First-principles data

crystal & space group & case & theory & remark & result \\
\hline
AlN & P63mc & ordered alloy with Sc on 1 of 6 Al sites, wurtzite structure, neutral Al5ScN6 cell of symmetry P31m, in tension along [0001], other stresses relaxed & r2SCAN & - & volume change at 1% tensile strain 0.5 %; volume change at 2.5% tensile strain 1.4 %; volume change at 5% tensile strain 2.8 %; volume change at 7.5% tensile strain 4.4 %; volume change at 10% tensile strain 6.2 %; volume change at 12.5% tensile strain 8.0 % \\
indium phosphide & F-43m & fully relaxed (110)[001] shear deformation & r2SCAN & - & volumetric strain at a shear strain of 21% -0.3 %; volumetric strain at a shear strain of 24.5% -0.5 %; volumetric strain at a shear strain of 26.2% -0.8 %; volumetric strain at a shear strain of 27.1% -1.1 %; volumetric strain at a shear strain of 28% -2.2 % \\
titanium aluminide & P4/mmm & L10 structure, in tension along [001], other stresses relaxed & r2SCAN & past the first instability in r2SCAN & volume change at 20% tensile strain 9.7 %; volume change at 22.5% tensile strain 11.5 %; volume change at 25% tensile strain 13.2 %; volume change at 27.5% tensile strain 15.1 %; volume change at 30% tensile strain 16.9 %; volume change at 32.5% tensile strain 18.9 % \\
molybdenum disilicide & I4/mmm & C11b, tension ∥ [110], all other σ$_{ij}$ = 0 & r2SCAN & - & volume change at 1% tensile strain 0.8 %; volume change at 2.5% tensile strain 1.9 %; volume change at 5% tensile strain 3.9 %; volume change at 7.5% tensile strain 5.9 %; volume change at 10% tensile strain 7.9 % \\
TiN & Fm-3m & in tension along [211], other stresses relaxed & r2SCAN & - & volume change at 15% tensile strain 8.6 %; volume change at 17.5% tensile strain 10.2 %; volume change at 20% tensile strain 11.8 % \\
nickel monosilicide & Pnma & MnP-type, b < a < c, uniaxial tension along [101], all other stress components relaxed & r2SCAN & - & volume change at 1% tensile strain 0.4 %; volume change at 2.5% tensile strain 1.0 %; volume change at 3.1% tensile strain 1.2 %; volume change at 3.8% tensile strain 1.3 % \\
gallium nitride & P6$_{3}$mc & hexagonal wurtzite, stretched by the same strain along both axes in (0001), thickness unconstrained & r2SCAN & - & change in volume when biaxially strained by 0.8% 1.2 %; change in volume when biaxially strained by 2% 3.0 %; change in volume when biaxially strained by 4% 6.1 %; change in volume when biaxially strained by 6% 9.2 %; change in volume when biaxially strained by 8% 12.2 %; change in volume when biaxially strained by 10% 15.1 % \\
aluminum & Fm-3m & relaxed [100] tensile loading at a fixed hydrostatic pressure of 4 GPa, with the pressurized crystal as the stress and strain reference & r2SCAN & - & volume change at 1% tensile strain 0.4 %; volume change at 2.5% tensile strain 1.0 %; volume change at 5% tensile strain 2.1 %; volume change at 7.5% tensile strain 3.4 %; volume change at 10% tensile strain 4.8 %; volume change at 12.5% tensile strain 6.3 % \\
tantalum nitride & P-6m2 & WC-type, [2-1-10] tension under a constant hydrostatic tensile stress of 2 GPa, other stress components relaxed, stress and strain relative to the hydrostatic state & r2SCAN & - & volume change at 30% tensile strain 12.7 % \\
tantalum & Im-3m & under [110] uniaxial tensile stress & r2SCAN & past the first instability in r2SCAN & volume change at 40% tensile strain 22.4 % \\
silicon & Fd-3m & periodically ordered alloy containing 1 As_Si per 8 Si lattice sites, charge-neutral Si$_{7}$As cell with P-43m symmetry, under [111] uniaxial tensile stress, remaining stresses zero & r2SCAN & - & volume change at 1% tensile strain 0.4 %; volume change at 2.5% tensile strain 1.1 %; volume change at 5% tensile strain 2.4 %; volume change at 7.5% tensile strain 4.0 %; volume change at 10% tensile strain 5.8 %; volume change at 12.5% tensile strain 7.6 % \\
W & Im-3m & under a constant hydrostatic tension of 2 GPa, in tension along [100], other stresses relaxed, stress and strain counted from the hydrostatic state & r2SCAN & - & volume change at 15% tensile strain 5.2 %; volume change at 17.5% tensile strain 5.5 %; volume change at 20% tensile strain 5.4 % \\
molybdenum & Im-3m & relaxed [100] tensile loading at a fixed hydrostatic pressure of 8 GPa, with the pressurized crystal as the stress and strain reference & r2SCAN & - & volume change at 15% tensile strain 5.3 % \\
gallium arsenide & F-43m & strained along the (100) plane normal, no lateral cell relaxation & r2SCAN & - & volume change at 1.2% tensile strain 1.2 %; volume change at 3% tensile strain 3.0 %; volume change at 6% tensile strain 6.0 %; volume change at 9% tensile strain 9.0 %; volume change at 12% tensile strain 12.0 %; volume change at 15% tensile strain 15.0 % \\
NiAl & Pm-3m & in tension along [211], other stresses relaxed & r2SCAN & - & volume change at 21.9% tensile strain 6.2 %; volume change at 22.5% tensile strain 6.3 %; volume change at 23.8% tensile strain 6.3 %; volume change at 25% tensile strain 6.2 % \\
silicon nitride & P6$_{3}$/m & beta-Si$_{3}$N$_{4}$ structure type, [2-1-10] compression test, cell otherwise relaxed & r2SCAN & the structure may change to another form before the highest stress & ΔV/V$_{0}$ at a compressive strain of 25.5% -14.4 % \\
rhodium & Fm-3m & stretched equally in all directions within (111), thickness unconstrained & r2SCAN & run without spin, though a magnetic state lies lower at the highest stress; past the first instability in r2SCAN & change in volume when biaxially strained by 10% 14.5 %; change in volume when biaxially strained by 12% 17.1 %; change in volume when biaxially strained by 14% 19.6 %; change in volume when biaxially strained by 16% 21.7 % \\
silicon carbide & P6$_{3}$mc & 4H structure, compressive strain applied along [0001], other strain components free to relax & r2SCAN & - & ΔV/V$_{0}$ at a compressive strain of 0.8% -0.7 %; ΔV/V$_{0}$ at a compressive strain of 2% -1.7 %; ΔV/V$_{0}$ at a compressive strain of 4% -3.3 %; ΔV/V$_{0}$ at a compressive strain of 6% -4.8 %; ΔV/V$_{0}$ at a compressive strain of 8% -6.3 %; ΔV/V$_{0}$ at a compressive strain of 10% -7.7 % \\
titanium disilicide & Fddd & C54 structure, axes b < a < c, in biaxial tension in (001), equal strains in the plane, free along its normal & r2SCAN & - & change in volume when biaxially strained by 0.8% 1.4 %; change in volume when biaxially strained by 2% 3.6 %; change in volume when biaxially strained by 4% 7.1 %; change in volume when biaxially strained by 6% 10.6 %; change in volume when biaxially strained by 8% 14.2 %; change in volume when biaxially strained by 10% 17.8 % \\
hafnium oxide & P2$_{1}$/c & baddeleyite-type, a < b < c setting, β = 100°, uniaxial strain ⊥ (010), no lateral cell relaxation & r2SCAN & - & volume change at 9.8% tensile strain 9.8 %; volume change at 10.5% tensile strain 10.5 %; volume change at 12% tensile strain 12.0 % \\
Ir & Fm-3m & in tension along [210], other stresses relaxed & r2SCAN & past the first instability in r2SCAN & volume change at 8.8% tensile strain 4.2 %; volume change at 10% tensile strain 4.6 %; volume change at 11.2% tensile strain 4.9 %; volume change at 12.5% tensile strain 5.1 % \\
Ge & Fd-3m & in tension along [110], other stresses relaxed & r2SCAN & - & volume change at 1% tensile strain 0.6 %; volume change at 2.5% tensile strain 1.6 %; volume change at 5% tensile strain 3.1 %; volume change at 7.5% tensile strain 4.5 %; volume change at 10% tensile strain 5.8 %; volume change at 12.5% tensile strain 7.1 % \\
cobalt disilicide & Fm-3m & C1 (fluorite) structure, fully relaxed tensile deformation in the [111] direction & r2SCAN & - & volume change at 1% tensile strain 0.4 %; volume change at 2.5% tensile strain 1.1 %; volume change at 5% tensile strain 2.1 %; volume change at 7.5% tensile strain 2.8 %; volume change at 8.8% tensile strain 3.1 % \\
zinc oxide & P6$_{3}$mc & wurtzite-type, sheared along [11-2-3] on (11-22) with the remaining stresses relaxed to zero & r2SCAN & - & volumetric strain at a shear strain of 1.4% 0.0 %; volumetric strain at a shear strain of 3.5% -0.1 %; volumetric strain at a shear strain of 7% -0.3 %; volumetric strain at a shear strain of 10.5% -0.7 %; volumetric strain at a shear strain of 14% -1.3 %; volumetric strain at a shear strain of 15.9% -1.7 % \\